Calculated properties

At the r2SCAN level, a Mg₂Au/AlN (0001) stack shows an interface energy per unit area of 1.82 J/m2.